DFT results

When Se substituting for Te in BeTe (F-43m) (1 in 16) is calculated with MACE-MPA-0 (machine-learned potential), the substitution energy is -0.55 eV.

When substitutional C on the N site (CN) in WC-type NbN (P-6m2, No. 187) (1 in every 18 substituted) is calculated with MACE-MPA-0 (machine-learned potential), the substitution energy is 2.15 eV.

We ran MACE-MPA-0 (machine-learned potential) on substitutional Ga on the Zn site (GaZn) (site 3 of 3) in MgHg2Zn3S6 (Cm, No. 8) (1 in every 6 substituted) and found that its substitution energy is 0.32 eV.

We ran PBEsol on substitutional Al on the C site (AlC) in CSi7 (R3m, No. 160) (1 in every 4 substituted) and found that its substitution energy is -1.18 eV.

We ran PBEsol on Fe on a lattice site (FeAu) in Au (1 in every 27 substituted) (remark: doubtful) and found that its substitution energy is 0.71 eV.

When substitutional Ga on the Si site (GaSi) in B20 RhSi (P2_13, No. 198) (1 in every 16 substituted) is calculated with PBE (remark: doubtful), the substitution energy is 0.20 eV.

We ran PET-OMat-S+D3(BJ) (machine-learned potential) on substitutional Ga on the Zn site (GaZn) (next to 4 S) in MgZn3S3Se (R3m, No. 160) (1 in every 12 substituted) and found that its substitution energy is 0.94 eV.

We ran MACE-MPA-0 (machine-learned potential) on substitutional Al on the Ge site (AlGe) in GeSi7 (R3, No. 146) (1 in every 4 substituted) and found that its substitution energy is 0.17 eV.

We ran PBE on Y substituting for Sr in SrCu2O3 (Pmmn) (1 in 8) and found that its substitution energy is -1.65 eV.

When B substituting for Si (next to 1 Ge and 3 Sn) in Si2GeSn (R3m) (1 in 14) is calculated with PBE, the substitution energy is 0.69 eV.

When In substituting for Au (site 2 of 2) in Au3Ag3Sn2 (Amm2) (1 in 12) is calculated with PBE, the substitution energy is 0.23 eV.

When substitutional Ta on the Hf site (TaHf) in HfTiTe4 (P-3m1, No. 164) (1 in every 4 substituted) is calculated with PBE+D3(BJ), the substitution energy is 1.47 eV.

When substitutional Ir on the Co site (IrCo) in CoCuGa3 (P3m1, No. 156) (1 in every 6 substituted) is calculated with PBE, the substitution energy is -0.37 eV.

We ran PBE on substitutional Zn on the Hg site (ZnHg) in BaHg (Pm-3m, No. 221) (1 in every 16 substituted) and found that its substitution energy is 0.75 eV.

We ran SevenNet-0 (machine-learned potential) on Sn substituting for B (3-fold site) in α-BiB3O6 (C2) (1 in 12) and found that its substitution energy is 3.90 eV.

When Cd substituting for Al in In2Ga3AlN6 (P3m1) (1 in 4) is calculated with PET-OMat-S (machine-learned potential), the substitution energy is 4.36 eV.

When substitutional B on the Si site (BSi) (site 7 of 8) in SiGe (P2_1, No. 4) (1 in every 16 substituted) is calculated with PBE (remark: doubtful), the substitution energy is 0.79 eV.

When substitutional Mn on the Ag site (MnAg) in sylvanite AuAgTe4 (1 in every 4 substituted) is calculated with r2SCAN+rVV10 (remark: doubtful: this method may have relaxed the cell to another structure than the given one), the substitution energy is -0.16 eV.

When substitutional As on the S site (AsS) in sulvanite Cu3TaS4 (1 in every 16 substituted) is calculated with PBE, the substitution energy is 1.93 eV.

When Sb substituting for Mg (site 2 of 2) in Mg4GeSiO8 (P3m1) (1 in 8) is calculated with WC (remark: doubtful: it includes the strain energy of another functional's geometry), the substitution energy is 5.69 eV.

We ran MACE-MPA-0 (machine-learned potential) on substitutional Ge on the Sb site (GeSb) in TiSb2 (I4/mcm, No. 140) (1 in every 16 substituted) and found that its substitution energy is 0.47 eV.

When substitutional Ge on the Si site (GeSi) in SiO2 (I-4, No. 82) (1 in every 12 substituted) is calculated with r2SCAN (remark: doubtful: it includes the strain energy of another functional's geometry), the substitution energy is 4.12 eV.

We ran r2SCAN on substitutional Pb on the Al site (PbAl) (site 2 of 2) in InGa3Al2N6 (Pm, No. 6) (1 in every 4 substituted) and found that its substitution energy is 6.24 eV.

We ran PBE on substitutional Cu on the Cd site (CuCd) (site 3 of 3) in Cd3ZnSeTe3 (R3m, No. 160) (1 in every 12 substituted) and found that its substitution energy is 1.07 eV.